CuAl (C2/m), (100) surface, outer planes as cut: Al/Al/Cu/Cu at depths of 0.0/0.3/1.2/1.3 Å, axes: 12.1 × 4.1 × 6.9 Å by RPBE//rev-vdW-DF2 (remark: not checked against measurements) -> electron work function 3.95 eV
Ir(111), with a quarter layer of O in fcc hollows (2×2), Br atom (bonded to Ir of the surface; one of 2 alike) of reacted Br2 (split into 2 × Br (on Ir)), coverage 0.98 per nm² by RPBE ΔSCF on r2SCAN+rVV10 geometries (remark: not checked against measurements; other products may be lower) -> Br 3d5/2 binding energy shift relative to Br bonded to Br in gas-phase Br2, after adding the work function of the adsorbate-free surface -4.42 eV
an O vacancy near the interface of SiO2 on the polar faces of GaN, 4.4 Å into the amorphous SiO2 from interface 1, the Ga face, (0001), of GaN against SiO2, at a site bonded to 2 Si, Fermi level at the VBM of GaN, against O2 molecules by HISS (remark: one site in one model; not checked against measurements) -> formation energy of the defect with charge q = 0 6.08 eV
Rh(PF3)4/RhAl(110) with mixed Al/Rh termination by rev-vdW-DF2 -> q_Bader(ads) -0.89 e, change in work function due to adsorption of one adsorbate per 1.77 nm² 0.36 eV, highest harmonic vibrational frequency of the adsorbate 855 cm^-1
Si DB backed by three N atoms near the interface of Si3N4 with the polar faces of Al0.25Ga0.75N, 5.1 Å into the amorphous Si3N4 from interface 2, the N face, (000-1), of Al0.25Ga0.75N against Si3N4, total charge 0, reaction: Si-H + H′2 → Si-H′ + HH′ by DFT-HSE06 (remark: one path at one site in one model; the products have a lower arrangement; not checked against measurements) -> E_final − [E(isolated neutral passivated site) + E(H2, gas)] 2.16 eV
cyclo[CH2CH2CH2CHCH] adsorbed on Ni/Si-terminated NiSi(010) (axes b < a < c) by r2SCAN+rVV10//rev-vdW-DF2 (remark: the same calculation in rev-vdW-DF2 missed its lab check) -> binding energy to the surface (negative if bound) -2.30 eV, E_f (vs. CH4(g), H2(g)) 3.12 eV
conversion of adsorbed TaBr5 and adsorbed AlI3 into adsorbed AlBrI3 and adsorbed TaBr4 on Al-terminated Al3Ta(110) by RPBE//rev-vdW-DF2 (remark: this method puts whole depositions too far uphill; a bond is so stretched that an adsorbate may be little more than its pieces) -> ΔE_rxn (species adsorbed separately) -0.34 eV
uncovered (111) face of rhodium, F atom (bonded to 3 Rh of the surface; one of 2 alike) of reacted F2 (split into 2 × F (on Rh)), adsorbed at an areal density of 1.01/nm² by RPBE ΔSCF on r2SCAN+rVV10 geometries (remark: its lab check passed, but had no case like this; other products may be lower) -> F 1s core-level binding energy relative to EF (calibrated against one experimental peak) 682.74 eV